Calculated properties

We ran EAM (force field) on the (110) surface of L10 NiFe (P4/mmm) (5.2 Å film) and found that its E_surf is 1.70 J/m^2. When the (11-20) surface plane of ordered ZnS0.6Se0.4 (R3m, #160) (7.7 Å film) is calculated with PBEsol, the E_surf is 0.43 J/m^2. We ran LDA on the (001) surface of ZrTiO4 (C2/m) (14.4 Å film) (remark: doubtful: it includes the strain energy of another functional's geometry) and found that its E_surf is 1.65 J/m^2. When the (11-20) surface plane of rhombohedral BiAlO3 (10.7 Å film) is calculated with optB88-vdW (remark: doubtful: it includes the strain energy of another functional's geometry), the E_surf is 1.54 J/m^2. When the (001) surface plane of Pd (7.8 Å film) is calculated with BLYP (remark: doubtful: it includes the strain energy of another functional's geometry), the E_surf is 0.96 J/m^2. Measurements on Pd (fcc, Fm-3m) find a mean surface energy of 2.1 J/m². When the (10-10) surface of ZrN (P63/mmc) (11.0 Å film) is calculated with PET-OMat-S (machine-learned potential), the E_surf is 1.51 J/m^2. We ran LDA on the (001) surface plane of As1 Cu2 (P4/nmm, #129) (17.8 Å film) (remark: doubtful: it includes the strain energy of another functional's geometry) and found that its E_surf is 1.01 J/m^2. We ran PBEsol on the (010) surface plane of Ge2 Ni1 Ru1 (Pmn21, #31) (17.0 Å film) (remark: doubtful: it includes the strain energy of another functional's geometry) and found that its E_surf is 2.57 J/m^2.